Calculations on GaAl₆BN₈ (F4̄3m) with rSCAN yield a theoretical widest gap in the density of states around EF of 3.839 eV and a theoretical E_LUMO − E_HOMO of 3.839 eV.

With r²SCAN, we obtain for a (110) slab of Nb-Cu-Al compound NbCuAl (I4mm) (film 12.2 angstroms in thickness) a workfunction of 4.22 eV.

With GGA-PBEsol, we obtain for the (11-20) surface of SrMnTeO6 (P312) (5.1 Å film) a total magnetic moment per atom of 0.33 μB/atom.

With HISS, we obtain for a (001) slab of MnTiF₆ (manganese titanium fluoride) (Fm3̄m) (film 15.8 angstroms in thickness) (remark: doubtful: it includes the strain energy of another functional's geometry) an E_surf of 0.28 J m-2.

Calculations on a neutral hafnium-on-aluminum antisite defect (site 2 of 2) in Hf₂ZrIrAu₂Al₃ (Amm2) (36 atoms per supercell) with rev-vdW-DF2 yield an average DOS within approximately ±0.4 eV of the Fermi level of 0.529 states/eV per atom.

With SCAN, we obtain for a neutral H interstitial in Sc6Sn2O (P-3m1) (27-atom cell) an average DOS within approximately ±0.4 eV of the Fermi level of 1.023 states/eV per atom.

With HISS, we obtain for antimony replacing silicon (site 1 of 2) in LaYSiO₅ (Pc) (1 out of 4) a theoretical E_LUMO − E_HOMO of 2.288 eV, a net μ_spin per cell of 1 μB and a largest local spin magnetic moment μ_spin of 0.219 μB.

Calculations on the (11-20) surface of Pd4Cu3Al2 (P-3m1) (8.4 Å film) with HSE yield a workfunction of 4.60 eV.